Hf-Sc-W-V compound HfScW2V2 [Imm2, #44]; PBEsol; average volume per atom: 17 Å³/atom
In2Ga2AlAs5 (indium gallium aluminum arsenide) [Cm, #8], neutral As self-interstitial, 30-atom cell, from the pure elements; PET-MAD-S 1.6 (machine-learned potential); E_form: 2.9 eV
SnGe4STe4 [Cm], neutral Ge vacancy (site 1 of 4), 30-atom cell; PBE; calculated largest energy gap near the Fermi level: 0.799 eV; calculated HOMO-LUMO energy gap ΔEHL: 0.000 eV
Al2AsBi(11-20) surface [R3m, #160], 4.2 Å film; HSE06; ionization energy: 5.5 eV
Hg2SeS [P-4m2, #115], neutral Se monovacancy, 32-atom cell, from the pure elements; PBE (remark: doubtful: it includes the strain energy of another functional's geometry); E_form: 0.7 eV
SnGe2 (tin germanide) [P3m1, #156], neutral Ge monovacancy (next to 4 Ge), 24-atom cell, Ge-rich; PBE; E_form: 1.5 eV
Ge3Si [Cm]; LDA; calculated largest energy gap near the Fermi level: 0.256 eV; calculated HOMO-LUMO energy gap ΔEHL: 0.256 eV
NbMo3S8 (niobium molybdenum sulfide) [Pmm2, #25]; PBE; electronic density of states near the Fermi level (within about 0.4 eV): 0.234 states/eV per atom